Computed values

a-SiO₂/largely crystalline HfO₂ with a mixed CaO_x–ScO_x layer (50% Ca, 50% Sc) by r²SCAN with HSE06's opening (remark: a learned potential made the glass) => computed slab gap 4.926 eV
a-SiO₂/largely crystalline HfO₂ with a mixed PaO_x–NbO_x layer (75% Pa, 25% Nb) by r²SCAN with HSE06's opening (remark: a learned potential made the glass) => computed slab gap 4.150 eV
amorphous SiO2/largely crystalline HfO2 with an oxide layer of 75% Mg and 25% Pr by r²SCAN with HSE06's opening (remark: a learned potential made the glass; 4f levels left out) => computed slab gap 4.899 eV
amorphous SiO2/largely crystalline HfO2 with an oxide layer of 50% Al and 50% Tm by r²SCAN with HSE06's opening (remark: a learned potential made the glass; 4f levels left out) => computed slab gap 4.952 eV
amorphous SiO2/largely crystalline HfO2 with an oxide layer of 75% Li and 25% Ta by r²SCAN with HSE06's opening (remark: a learned potential made the glass) => computed slab gap 4.893 eV
amorphous SiO₂/largely crystalline HfO₂ with a layer of Ac oxide by r²SCAN with HSE06's opening (remark: a learned potential made the glass) => computed slab gap 4.706 eV
amorphous SiO2/largely crystalline HfO2 with an oxide layer of Ra, at 3.6×10¹⁴ cations/cm² by r²SCAN with HSE06's opening (remark: a learned potential made the glass; this method failed its lab check) => computed slab gap 4.683 eV
a-SiO₂/largely crystalline HfO₂ with a mixed GeO_x–ThO_x layer (75% Ge, 25% Th) by r²SCAN with HSE06's opening (remark: a learned potential made the glass) => computed slab gap 4.874 eV